r²SCAN gives KAsO3 [Pbcn, No. 60] an average QTAIM charge of K of 0.89 e, an average QTAIM charge of As of 2.77 e and an average QTAIM charge of O of -1.22 e.
r²SCAN predicts that SrAg5Ge2 [Immm, No. 71] has an absorption cross section per unit volume of a small sphere in water from 400 to 700 nm of 24 μm²/μm³ and an absorption cross section per unit volume of a small sphere in water from 700 to 1350 nm of 6.4 μm²/μm³.
r²SCAN predicts that Sr2CaPt4Sn3 [P-4m2, No. 115] has a density of electronic states at ε_F of 0.51 per eV per atom.
r²SCAN+rVV10 shifted to the HSE06 gap gives Cs2PdI2Cl2 [Pmm2, No. 25] a long-wavelength limit of the optical refractive index n_∞ of 1.83, a high-frequency dielectric constant of 3.36, an index of refraction at 589 nm of 1.91, a birefringence in the long-wavelength limit of 0.256, a birefringence at a wavelength of 589 nm of 0.347 and a direct absorption onset at α = 1 μm⁻¹ of 2.90 eV.
r²SCAN+rVV10 shifted to the HSE06 gap predicts that ScGa2Br5 [C2/c, No. 15] has a RI at 589 nm (vibration direction 14° from a) of 2.33, a principal refractive index at 589 nm (axis inclined 50° to c) of 2.40 and a refractive index n_b at 589 nm of 2.40.
r²SCAN gives Fe2RuPt9 [P4/mmm, No. 123] a Fe-site μ_spin magnitude (incl. SOC) of 3.57 Bohr magnetons and a Ru-site μ_spin magnitude (incl. SOC) of 1.86 Bohr magnetons.
r²SCAN gives NdAuPb [P63/mmc, No. 194] a density of electronic states at ε_F of 0.34 per eV per atom.
r²SCAN predicts that TlAl(SO4)2 [P-3m1, No. 164] has an average QTAIM charge of Tl of 0.90 e, an average QTAIM charge of Al of 2.65 e, an average QTAIM charge of S of 4.18 e and an average QTAIM charge of O of -1.49 e.
r²SCAN gives Pa2CoC2 [I4/mmm, No. 139] an average QTAIM charge of Pa of 1.92 e, an average QTAIM charge of Co of -0.34 e and an average QTAIM charge of C of -1.75 e.
r²SCAN shifted to the HSE06 gap gives Li2UNpN4 [I-4m2, No. 119] a long-wavelength limit of the optical refractive index n_∞ of 2.93, a high-frequency dielectric constant of 8.60, an index of refraction at 589 nm of 3.71, a birefringence in the long-wavelength limit of 0.072, a birefringence at a wavelength of 589 nm of 0.670 and a direct absorption onset at α = 1 μm⁻¹ of 2.09 eV.
r²SCAN predicts that VMoRh6 [P4/mmm] has an average QTAIM charge of V of 1.29 e, an average QTAIM charge of Mo of 1.04 e and an average QTAIM charge of Rh of -0.39 e.
r²SCAN gives Sr2PdPt3As4 [P-4m2, No. 115] a bare intraband plasma frequency ħω_p of 3.97 eV, a smallest principal Drude plasma energy ħω_p of 2.57 eV, an energy of the lowest-lying plasmon of 15.01 eV, a −ε_1/ε_2 at 633 nm of 0.65, a solar absorptance at zero transmittance of 43 % and a visible transmittance T_vis at a film thickness of 10 nm of 47 %.